Calculated properties

| Crystal | Symmetry | Method | Bulk modulus K [GPa] |
|---|---|---|---|
| Ni6ZnSb | P-6m2 | DFT-r2SCAN | 188 |
| Ca5LaAu6 | Cmmm | DFT-r2SCAN | 58 |
| MnGaSi | I4/mmm | DFT-r2SCAN | 153 |
| La5AgS8 | I-4 | DFT-r2SCAN | 69 |
| Y7CoI12 | R-3 | r2SCAN+rVV10 | 22 |
| Sr2Mg2Bi3 | C2/m | r2SCAN+rVV10 | 36 |
| Nb5Te4 | I4/m | DFT-r2SCAN | 80 |
| ErZn12 | I4/mmm | DFT-r2SCAN | 96 |
| LaRhP | I41md | DFT-r2SCAN | 124 |
| ScTiCu4In2 | P4/mmm | DFT-r2SCAN | 120 |
| C34H44 | P-1 | r2SCAN+rVV10 | 12 |
| Dy2VO5 | P21/c | r2SCAN+U | 121 |